Within PBEsol ΔSCF on r²SCAN+rVV10 geometries, an N atom (in C10H30N5Ta; bonded to 2 C and Ta; one of 3 alike) of reacted Ta(NMe2)5 (split into C8H24N4Ta (on Hf and O) and C2H6N (on Hf)) on bare monoclinic HfO2(001) (coverage 0.95 per nm²) (remark: not checked against measurements; the surface is metastable, as it has a lower form; includes a rearrangement of the slab; other products may be lower) is found to have a core-level N 1s binding-energy shift (relative to N bonded to 2 C and Ta in gaseous Ta(NMe2)5, a mean over 5 such atoms) of 0.52 eV.